Simulation summary

formula  case  method  remark  net growth per cycle (GPC) of Ni at 400 °C [atoms/nm²]  net growth per cycle (GPC) of Si at 400 °C [atoms/nm²]
thermal ALD of NiSi on Ni/Si-terminated NiSi(010) (axes b < a < c) from Ni(PF3)4, then Si3H8  doses: 10 Pa for 2 s then 100 Pa for 10 s, with 5 s purges  a mean-field microkinetic model on rev-vdW-DF2 (worse than guessing on published processes)  this model missed its lab check; no growth of NiSi; that may be false, as this functional puts deposition too far uphill  0.00  0.00